Computed values

r2SCAN predicts that an O vacancy near the interface of orthorhombic Hf0.5Zr0.5O2(100) on amorphous Al2O3 (4.6 Å into the orthorhombic Hf0.5Zr0.5O2 from interface 2, at a site bonded to 1 Hf + 2 Zr) (remark: one site in one model; the same calculation in HSE06 missed its lab check) has a defect charge transition energy (+2/+1) above the valence band edge of orthorhombic Hf₀.₅Zr₀.₅O₂ of 2.79 eV, a defect charge transition energy (+1/0) above the valence band edge of orthorhombic Hf₀.₅Zr₀.₅O₂ of 3.34 eV and a defect charge transition energy (0/-2) above the valence band edge of orthorhombic Hf₀.₅Zr₀.₅O₂ of 4.31 eV.

TASK predicts that oxygen interstitial near the interface between orthorhombic Hf₀.₅Zr₀.₅O₂(100) and amorphous SiO₂ (in a-SiO₂, 1.2 Å from interface 1, nearest neighbours 1 O + 1 Si (q = +2) and 1 Hf + 1 Si (q = -2)) (remark: one site in one model; a metastable level in HSE06; not converged with the cell's size; the same calculation in HSE06 missed its lab check) has a defect charge transition energy (-1/-2) above the valence band edge of orthorhombic Hf₀.₅Zr₀.₅O₂ of 1.75 eV.